With GGA-PBEsol, we obtain for Al2Cd3O6 (#160) (same cell size and shape as Cd3Ga2O6) a theoretical VBM–CBM gap of 0.00 eV.